r2SCANh predicts that NaZnN [Pmn2_1] has a calculated band gap of 0.25 eV.
DFT-HSE06 gives KTlTe2 [I4/mcm] a calculated least direct gap of 0.96 eV.
r2SCAN+U predicts that FeZrCl6 [P-31c] has a density of 2.79 g/cm³ and an energy above competing phases of -5 meV/atom.
DFT-r2SCAN gives NiCoS4 [P2_1/c] a net moment of 0.17 μB/atom.
DFT-r2SCAN predicts that ordered Cs0.5Rb0.5I [P4/mmm] has an energy of formation of -1.74 eV/atom.
DFT-r2SCAN predicts that FeBe3 [P4/mmm] has a volume of 8.4 Å³/atom.
r2SCAN+U gives MnFeF6 [P2_1/c] a density of 3.61 g/cm³.
DFT-r2SCAN gives KSrCuMoO6 [F-43m] an energy of formation of -1.99 eV/atom.
G0W0 from r2SCAN (with r2SCAN's spin-orbit coupling added) gives CsNaTe [P4/nmm] a calculated least direct gap by G0W0 with spin-orbit coupling of 3.61 eV and a calculated excess of the least direct gap over the band gap by G0W0 with spin-orbit coupling of 0.09 eV.
r2SCAN+rVV10 gives KVCl3 [P63/mmc] a density of 2.72 g/cm³, an energy above competing phases of -16 meV/atom and a cohesive energy of 3.96 eV/atom.
HSEsol predicts that RbSr3Sn3Cl13 [R3] has an energy of formation of -1.88 eV/atom.
DFT-r2SCAN gives TaCr2C2 [Cmcm] an energy of formation of -0.08 eV/atom.
DFT-r2SCAN gives TiTe [P4/nmm] (remark: the magnetic order is undecided) a largest atomic moment of 1.50 μB, a magnetisation of 0.38 T, a size of the spin polarisation at Fermi level of 90 % and a lead of parallel spins over the best other order of 2 meV per magnetic atom.
r2SCAN+rVV10 predicts that Rb2BrF [R-3m] has an energy of formation of -2.40 eV/atom.
DFT-r2SCAN gives PdSbO4 [Cmmm] an energy of formation of -1.02 eV/atom.
DFT-r2SCAN predicts that Ni15Al4Sn [P4/mmm] has a density of 8.14 g/cm³, an energy above competing phases of 8 meV/atom, a cohesive energy of 4.73 eV/atom and a states at Fermi level of 0.55 per eV per atom.